{"compound": "Cu5NiCa6As6", "space_group": "P-62m", "system": "(30-34) facet", "method": "r2SCAN meta-GGA", "r2SCAN E_ads(CH4, molecular) [eV]": -0.20}
{"compound": "CaHf31C16N16", "space_group": "Cm", "system": "(110) surface", "method": "r2SCAN meta-GGA", "r2SCAN E_ads(CH4, molecular) [eV]": -0.15}
{"compound": "TmRhGe", "space_group": "Pnma", "system": "(101) surface", "method": "r2SCAN meta-GGA", "r2SCAN E_ads(CH4, molecular) [eV]": -0.26}
{"compound": "Zn27Ir18Ru19Mo16", "space_group": "Amm2", "system": "(100) facet", "method": "r2SCAN meta-GGA", "r2SCAN E_ads(CH4, molecular) [eV]": -0.06}
{"compound": "Pd5Te", "space_group": "P-62m", "system": "(0001) facet", "method": "r2SCAN meta-GGA", "r2SCAN E_ads(CH4, molecular) [eV]": -0.13}
{"compound": "ScCoGe", "space_group": "Pnma", "system": "(101) surface", "method": "r2SCAN meta-GGA", "r2SCAN E_ads(CH4, molecular) [eV]": -0.21}
{"compound": "LaIrIn", "space_group": "P63/mmc", "system": "(0001) surface", "method": "r2SCAN meta-GGA", "r2SCAN E_ads(CH4, molecular) [eV]": -0.10}
{"compound": "CoInTe2", "space_group": "C2", "system": "(201) surface", "method": "r2SCAN meta-GGA", "r2SCAN E_ads(CH4, molecular) [eV]": -0.12}